Formula & System & Method & Remark & log10 of the forward rate per vacant site (s⁻¹) from the gas at a reactant partial pressure of 1 Torr and 250 °C & log10 of the forward rate per vacant site (s⁻¹) from the gas at a reactant partial pressure of 1 Torr and 600 °C \\
\hline
(101) α-cristobalite SiO$_2$ bearing 4.9 NH$_2$ groups per nm² & etch step (*O)2SiF2 + HCl(g) → (*O)SiClF2 + *OH (HCl breaking the Si-O back bond; once the site has reacted with 1 HF), simulation box with 1.63 nm² in-plane area & transition-state theory on HSE06-D3(BJ)//r²SCAN+rVV10 & r2SCAN+rVV10 missed its lab check on barriers; the surface is metastable, as it has a lower form & -7.9 & -3.9 \\